Calculated properties

| Crystal | Space group | System | Theory | Remark | Result |
|---|---|---|---|---|---|
| bixbyite In₂O₃ | Ia3̄, No. 206 | In-site Mg, In(C2) site, q = -1 | HSE06 | - | Mg self-force constant along the softest principal axis 6.2 eV/Å²; intermediate principal value of the onsite force-constant tensor Φ_ii of the magnesium atom 7.9 eV/Å²; on-site force constant of Mg along the stiffest direction 8.5 eV/Å² |
| In-Ga-Zn oxide (amorphous, 5:1:3 metal atomic ratio) | - | In atom (bonded to 6 O; 3.95 Å from the defect) at an O vacancy (charge 0; the missing O was bonded to 3 In and 1 Zn; nearest metals Zn at 1.6 Å, In at 2.0 Å, In at 2.2 Å, In at 2.4 Å and In at 3.6 Å) | r²SCAN | such values missed their lab check, which had only other elements; a learned potential made the glass; it may ionize in a larger cell | ¹¹⁵In quadrupole coupling C_Q (eQV_zz/h) 200 MHz; asymmetry parameter of the nuclear quadrupole interaction 0.77 |
| gaseous (1,5-cyclooctadiene)(ethylcyclopentadienyl)iridium (Ir(EtCp)(cod)) | - | Ir atom (bonded to 9 C), free gas-phase molecule | PBEsol ΔSCF on r2SCAN+rVV10 geometries | its lab check passed, but lacked some of these elements; less sure for a transition metal in a compound | core-level Ir 4f7/2 binding-energy shift (relative to Ir bonded to 6 O in gaseous Ir(acac)3) -0.68 eV |
| amorphous InGaZnO₄ with a low mass density of 5.53 g cm⁻³ | - | O atom (bonded to 1 In, 1 Ga and 1 Zn; 2.63 Å from the defect) at interstitial H (charge -1; as H on metal; nearest metals Ga at 1.5 Å, Ga at 2.5 Å, Zn at 2.8 Å, Ga at 3.3 Å and Ga at 3.4 Å) | LAK on r2SCAN geometries | such values missed their lab check; a learned potential made the glass; usually not the lowest form at this charge; includes a lasting rearrangement of the glass | nuclear quadrupole coupling constant C_Q of ¹⁷O 4.64 MHz |